Calculated properties

| Crystal | Symmetry | Functional | Result |
|---|---|---|---|
| La3Ir2Zn9 | No. 71 | r2SCAN | bare plasma frequency ωpl 2.97 eV; square root of the mean-square Fermi velocity 3.29 ×10⁵ m/s; resistivity–mean free path product (ρλ) 20.5 ×10⁻¹⁶ Ω m²; plasma frequency along the direction where it is lowest 2.56 eV; Drude plasma energy (maximum over directions) 3.48 eV; product of bulk resistivity and mean free path (ρ0λ) along the optimal axis 15.9 ×10⁻¹⁶ Ω m² |
| TiTaNb2 | P4/mmm | r2SCAN | lightness (L*) 73; a* value 8; b* (CIELAB color) -3; chroma in the CIE L*a*b* colour space 9 |
| Ba2RhPdZn6 | Fm-3m | r2SCAN | ΔHf -0.37 eV/atom |
| BaIn2Se4 | No. 97 | r2SCAN+rVV10 | zz component of the Ba electric-field-gradient tensor in its principal axis system 1.69 ×10²¹ V/m²; asymmetry parameter η of the Ba EFG tensor 0.00; magnitude of the Ba quadrupole coupling constant 9.64 MHz; highest nuclear quadrupole resonance frequency of barium 4.82 MHz; zz component of the In electric-field-gradient tensor in its principal axis system -3.10 ×10²¹ V/m²; asymmetry parameter η of the In EFG tensor 0.37 |
| NaGdAs2O7 | No. 5 | r2SCAN | n(As 4p) per atom summed over filled states 1.2; arsenic 4p band centre (filled states only, valence band top at zero) -4.30 eV; n(O 2p) per atom summed over filled states 5.0; oxygen 2p band centre (filled states only, valence band top at zero) -1.92 eV |
| KSnAsS5 | No. 55 | r2SCAN+rVV10 | hydrostatic pressure coefficient of the energy gap -12.3 meV/GPa; calculated volume deformation potential of the band gap aV 0.25 eV; calculated rate of change of the minimum vertical gap with the natural logarithm of volume 0.34 eV; K 20.7 GPa |
| eta-Nb3Ni2Si | - | r2SCAN | ε2^inter(3 eV) 19; ε2^inter(5 eV) 11 |
| Nb6Mo | No. 12 | r2SCAN | elastic stiffness C46 4.0 GPa |
| Zr2CoCuSn2 | No. 156 | r2SCAN | logarithmic derivative of the magnetic moment with respect to volume 8.14; K 114 GPa |
| Y2Zn17 | No. 166 | r2SCAN | real part of the dielectric constant at a wavelength of 633 nm 0.75; ε2 at 633 nm 29 |
| Cu3Au2Al | No. 65 | r2SCAN | ρλ figure of merit along the worst transport axis 10.5 ×10⁻¹⁶ Ω m² |
| Bi3SbO7 | No. 20 | r2SCAN | mean Bader charge on bismuth atoms 1.99 e; mean Bader charge on antimony atoms 3.07 e; mean Bader charge on oxygen atoms -1.29 e |